CaCu₂GeTe₄ (space group I4̄2m, no. 121)
functional: HSE03
calculated band gap: 1.3 eV

3R-NbSe2 (space group R3m), -1.5% uniaxial strain along [11-20], other dimensions held
functional: rVV10
lowest optical phonon at the zone centre (negative if imaginary): 124.3 cm⁻¹